DFT results

| crystal | space group | method | Pu local moment [μB] |
|---|---|---|---|
| Pu2(SO4)3 | C2/c | r2SCAN+U | 4.43 |